First-principles data

With r²SCAN+rVV10, we obtain for orthorhombic K3VSe4 in P212121 a modulus of elasticity in shear of 8 GPa and a Young's modulus of 22 GPa.
With r²SCAN+rVV10, we obtain for Cs5LaBi4Te10 in C2/m a modulus of elasticity in shear of 15 GPa and a Young's modulus of 38 GPa.